DFT results

1. H_i near the a-Al2O3/a-InGaZnO4 interface, 5.2 Å from interface 2 in a-Al2O3, bonded to 1 O for q = +1 and to 3 Al for q = -1, EF at the VBM of a-InGaZnO4, relative to H2 molecules: r2SCAN meta-GGA (remark: one site in one model; its depth differs with its charge; not checked against measurements) formation energy of the defect with charge q = -1 3.74 eV
2. Si4O5N2 with an amorphous structure, one Ne atom, energetically preferred site in one glass model, centered 3.2 Å from the nearest atom of the unperturbed network, closest approach Ne–O at 3.20 Å, guest at rest: r2SCAN+rVV10 (remark: a learned potential made the glass) largest harmonic wavenumber of the guest species with the host immobilized 60 cm⁻¹, 2nd highest harmonic frequency of the guest (host atoms fixed) 40 cm⁻¹, 3rd highest harmonic frequency from the guest-only partial Hessian 30 cm⁻¹
3. gaseous Rh(CO)(PH3)⁺, singlet, cation of: carbonyl(phosphine)rhodium: ωB97X-D3(BJ) (remark: a ground state's spin is unsure) zero-point energy EZP 1.004 eV, lowest vibrational frequency in the harmonic approximation 60 cm⁻¹, highest harmonic vibrational frequency 2550 cm⁻¹
4. gaseous diborane (B2H6), B atom (bonded to 4 H and B; one of 2 alike), isolated molecule: RPBE ΔSCF on r2SCAN+rVV10 geometries B 1s XPS binding energy on the vacuum scale with single-line experimental calibration 197.10 eV, shift in B 1s core ionisation energy relative to boron attached to 3 Cl in BCl3 gas -2.88 eV
5. zinc blende GaN with Sc on 16.7% of the cation sites, stress-free, one quasi-random Ga40Sc8N48 cell: HSE06 on r2SCAN+rVV10 geometries (remark: not checked against measurements) VBO vs. wurtzite phase, anion-site alignment -0.13 eV, CBO with respect to the wurtzite phase (anion-aligned, positive if higher than in wurtzite) -0.06 eV
6. CH2C(C)C(C)CH2/Ru(0001) adsorption system: optB88-vdW//rev-vdW-DF2 (remark: the same calculation in rev-vdW-DF2 missed its lab check) E_form using CH4 gas and H2 gas as references 5.50 eV
7. adsorbate-free Ir (111) facet, Cl atom (in CH3Cl2Si; bonded to Si, and to Ir of the surface) of reacted SiMeCl3 (split into CH3Cl2Si (on Ir) and Cl (on Ir)), adsorption density 0.98 nm⁻²: r2SCAN ΔSCF on r2SCAN+rVV10 geometries (remark: not checked against measurements; other products may be lower) core-level Cl 2p3/2 binding-energy shift (relative to Cl bonded to Si in gaseous SiMeCl3, after adding the adsorbate-free surface's work function) -1.91 eV, initial-state part of the Cl 2p3/2 shift (relative to Cl bonded to Si in gaseous SiMeCl3, after adding the adsorbate-free surface's work function) 1.06 eV, final-state (screening) part of the Cl 2p3/2 shift (relative to Cl bonded to Si in gaseous SiMeCl3, after adding the adsorbate-free surface's work function) -2.97 eV
8. substitutional Cu at a site 3.0 Å below the Mo(100) surface: RPBE on rescaled rev-vdW-DF2 geometries (remark: the same calculation in rev-vdW-DF2 missed its lab check on pure metals) E_f(Cu_Mo) with respect to solid Cu and Mo 1.04 eV, segregation energy ΔE_seg referenced to a like site 4.6 Å beneath the surface (negative values favour this site) -0.23 eV
9. reaction H2* + Cl* → HCl* + H* on Mo/N-terminated β-Mo2N(001): harmonic transition-state theory on rev-vdW-DF2 (remark: this method missed its lab check on barriers) log10 of the forward rate constant in s⁻¹ at 200 °C, per site at unit coverages -2.6, log10 of the forward rate constant in s⁻¹ at 300 °C, per site at unit coverages 0.4, log10 of the forward rate constant in s⁻¹ at 400 °C, per site at unit coverages 2.4, log10 of the reverse rate constant in s⁻¹ at 300 °C, per site at unit coverages 12.5
10. β-trisilicon tetranitride, pair made of O substituting for N and P substituting for Si, charge -1, spin 1/2, on the N site with 3 Si at a mean 1.73 Å, about C1 symmetry, nucleus: N with 2 Si at 1.64 to 1.65 Å, 2.45 Å from the atom with the most spin: PBEsol on HSE06 geometries (remark: this charge is never the stable one) isotropic hyperfine parameter A_iso of ¹⁴N 30.7 MHz, b(¹⁴N) in A∥ = a + 2b 4.33 MHz, ¹⁴N nuclear quadrupole coupling constant -1.30 MHz, spin density integrated over the atom's Voronoi cell 0.102 electrons
11. hydroxylated α-cristobalite SiO2(101) with 4.9 single silanols per nm², etch step (*NH)(*O)2SiF + HF(g) + HF(g) → (*O)2SiF2···*NH2 + HF(g) (HF adding across the Si-N back bond, with a second HF as the proton's relay; NH in place of one of the site's O neighbours), 1.63 nm² slab cell: r2SCAN+rVV10 (remark: not checked against measurements) co-adsorption energy of both molecules before reaction (negative if bound) -1.10 eV, ΔE (separated reactants → separated products) -0.38 eV, ΔE_rxn (separated reactants → separated products, most favourable site found) -0.62 eV, reaction energy from the separated reactants to the adsorbed products, before desorption -0.91 eV
12. In-Ga-Zn oxide (amorphous, 1:3:2 metal atomic ratio), Zn atom (neighbours O at 2.01, 2.01, 2.09, 2.10 and 2.21 Å; nearest metal Ga at 2.88 Å; 2.74 Å from the defect) at an O vacancy (charge +2; the missing O was bonded to 2 In and 1 Zn; nearest metals In at 2.2 Å, In at 2.5 Å, Zn at 2.7 Å, Ga at 3.4 Å and Ga at 3.5 Å): r2SCAN meta-GGA (remark: such values missed their lab check; a learned potential made the glass; includes a lasting rearrangement of the glass) zinc-67 quadrupolar coupling C_Q 29.6 MHz, quadrupolar asymmetry parameter ηQ 0.07
13. gas-phase ion-pair formation e⁻ + GeMe(OMe) → GeMe⁺ + OCH3⁻ + e⁻: r2SCAN-D4//ωB97X-D3(BJ) (remark: not checked against measurements) thermochemical onset at 0 K 9.44 eV
14. reaction Rh(CH3C(O)CHC(CH2)O)(acac)2* → Rh(acac)2* + CH3C(O)CHC(CH2)O* on Rh(111), acac: acetylacetonate: RPBE//rev-vdW-DF2 (remark: this method puts whole depositions too far uphill) ΔEr (each adsorbed species calculated separately) -0.82 eV
15. CdTe (F-43m), Lomer edge dislocation, Burgers vector 1/2⟨110⟩, line along ⟨110⟩, glide plane (001), lowest core structure found, dipole array with cores 23 Å apart: r2SCAN meta-GGA (remark: not checked against measurements; the cell has little or no gap, so it may not be converged; microscopy shows another core structure; the crystal between the cell's cores is strongly sheared) min. bond angle (Cd core) 81 deg, maximum bond angle at the Cd core 142 deg
16. NbNiTe5 (Cmcm), r²SCAN geometry, a < b < c setting: HSE06 hybrid DFT (remark: without dispersion, so weakly bound layers or chains may lie too far apart) G/A (ballistic) across (111) 0.270 ×10¹⁵ S/m²
17. SiH3SiHSiH3 adsorbed on Si-terminated C54-TiSi2(111) precovered with 8.8 Br per nm², 1.36 nm² cell: rev-vdW-DF2 (remark: the surface itself rearranges; the layer rearranges into a higher form than its reference, and a lower one may exist; the layer has a lower arrangement that the search missed; the search may have missed a lower arrangement of the layer; may include a further rebuilding of the surface; the layer is metastable) shortest adsorbate-surface Si-Si bond length 2.40 Å, longest silicon-hydrogen bond length in the adsorbate 1.50 Å, Si-Si bond length of the adsorbed species 2.36 Å
18. otherwise H-covered GaN(0001), reaction CH3* + H* → CH2* + H2(g) (elimination from an adsorbed fragment; the group's H leaves with the other site's H) at two neighbouring top atoms (Ga-CH3 and Ga-H), H on three top atoms in four, 1.05 nm² cell: RPBE//r2SCAN+rVV10 (remark: not checked against measurements) activation energy Ea 2.45 eV, activation energy of the reverse reaction starting from the adsorbed products 0.72 eV
19. MoS2⁺ + O + 2e⁻ channel in electron ionization of gaseous MoOS2: CCSD(T)//ωB97X-D3(BJ) (remark: not checked against measurements; some of this molecule's thresholds have a large triples correction; spin-contaminated) thermochemical onset at 0 K 13.96 eV
20. AlN(0001), with NH2 on three in four of the top Al atoms and NH3 on the rest, after adsorbing 6.0 HF per nm², removal of one surface atom as NH3(g), 1.00 nm² cell: rev-vdW-DF2//r2SCAN+rVV10 (remark: not checked against measurements; an upper bound; the polar slab has an unscreened field) ΔE_removal at the most favorable site found, with any ligands drawn from the surface 0.50 eV
21. Rh(CH3)F5 adsorbed on Al/Rh-terminated RhAl(110): rev-vdW-DF2 (remark: some starts fell apart, so it may be short-lived) shortest adsorbate-to-substrate F–Al bond distance 1.73 Å, shortest adsorbate-to-substrate F–Rh bond distance 2.20 Å, Rh-C bond length of the adsorbed species 2.01 Å, longest rhodium-fluorine bond length in the adsorbate 2.38 Å
22. aqueous cleavage of the Ge-Ge bond of Ge(GeH3)(OH)2-GeH3 (a cluster model of germanium) by water (helped by F⁻), 3 additional explicit H₂O, etchant at 1 mol L⁻¹, alternative pathway (associative) rather than the lowest found: LC-ωPBE-D3(BJ)/SMD//B3LYP-D4 (remark: this method missed its lab check; ωB97M-V's barriers for Ge and SiGe are far above those from measured etch rates) activation free energy at 25 °C (largest rise from the reactants or any earlier minimum) 134.7 kJ mol⁻¹
23. the aqueous oxidation of the Ge-Sn bond of Ge(OH)3-SnH3 (a cluster model of GeSn) by HO2⁻, 3 further explicit waters, etchant at 1 mol/L, multistep oxidation: ωB97M-V/C-PCM//B3LYP-D4 (remark: this method missed its lab check) activation free energy at 25 °C (largest rise from the reactants or any earlier minimum) 52.9 kJ mol⁻¹, log10 of the reaction rate per bond in 1/s from the Eyring equation at 25 °C with 1 M etchant 3.5
24. hybrid organosilica glass (SiCOH) with CH2 substituted for one in four bridging oxygens (simulation cell Si32C16O48H32), reaction Si-C + NH3 → Si-NH2 + H-C of one molecule with one Si-C bond, one bond selected for low E_product, r = 1.84 Å, θ(Si–C–X) = 106°/111°/117°, nearest neighbors of attacked Si: 3 O and 1 C, of leaving C: 2 H and 2 Si: PBE0-D3(BJ) on r2SCAN+rVV10 geometries (remark: barely checked against measurements; the glass is a bond-switching model; probably about 0.2 eV too low, to judge by coupled cluster on molecules) ETS (vs. free gas + empty glass) 1.86 eV, transition-state energy above the molecule's lowest state beside the bond 2.33 eV
25. OH-terminated amorphous HfO2 (6.7 OH nm⁻²), HfCl4 adsorbed on a full inhibitor layer of iodoethane (bound by EtI → C2H5* + I*; 1.7 per nm²), in-plane cell area 1.19 nm²: r2SCAN+rVV10 (remark: not checked against measurements; includes a rearrangement of the surface; one patch of a glass that a learned potential made) E_ads of the molecule (negative = bound) -1.74 eV
26. O atom loss from gaseous SiOClBr to form SiClBr: r2SCAN-D4//ωB97X-D3(BJ) (remark: not checked against measurements) bond dissociation energy (BDE) at 0 K 5.61 eV
27. tantalum metal (Im-3m), solute Co atoms: r2SCAN meta-GGA (remark: this method missed its lab check) equilibrium interstitial diffusion activation energy Q, measured from its lowest-energy site 2.50 eV
28. [Ru(C2H3N3)(H2O)5]²⁺(aq) ⇌ [Ru(C2H2N3)(H2O)5]⁺(aq) + H⁺(aq), ligand, in any protonation state: 1,2,4-triazole: ωB97M-V/SMD//B3LYP-D4 with 12 explicit outer waters plus a DLPNO-CCSD(T) correction found without them (remark: the same calculation in ωB97M-V/SMD missed its lab check; the method's mean absolute error on like measurements is 1.9 log units) acid ionization constant (pK_a) at 25 °C 5.2
29. 4H-SiC (P63mc), Cl on C's site next to a vacancy of C, 4H polytype, charge +2, spin 1/2, on the quasi-cubic site of C and the quasi-cubic site of C, about C1 symmetry, nucleus: Si with 3 C at 1.87 to 1.90 Å and 1 Si at 2.65 Å, with the most spin: PBEsol on HSE06 geometries (remark: the isotropic part lacks core polarization) ²⁹Si isotropic hyperfine coupling constant -215 MHz, ²⁹Si anisotropic hyperfine parameter b (with A∥ = a + 2b) -27.9 MHz
30. amorphous In-Zn oxide (In:Zn = 1:1), O atom (bonded to 3 In and 1 Zn; 3.39 Å from the defect) at interstitial H (charge -1; as a hydroxyl; nearest metals In at 2.6 Å, In at 2.6 Å, Zn at 2.7 Å, In at 2.7 Å and In at 2.9 Å): LAK on r2SCAN geometries (remark: such values missed their lab check; a learned potential made the glass; it may ionize in a larger cell; metals trap two of the electrons, and in HSE06 such forms are almost never as stable as charge +1) nuclear quadrupole coupling constant C_Q of ¹⁷O 2.01 MHz
31. the gas-phase dissociative electron attachment e⁻ + SnHCl2 → SnCl2⁻ + H: ωB97M-V//ωB97X-D3(BJ) (remark: not checked against measurements) thermochemical onset at 0 K -0.55 eV
32. [Ga(HO2)(OH)(H2O)4]⁺ in aqueous solution, octahedral, singlet, ligand bound by 1 O, protonated at O; ligand, in any protonation state: peroxide: ωB97M-V/SMD//B3LYP-D4 with no outer waters Wiberg bond order between gallium and the coordinating oxygen of the ligand 0.55, Ga-OH bond order (Wiberg) 0.66, minimum Ga–water Wiberg bond order 0.32, maximum gallium–water bond order (Wiberg) 0.35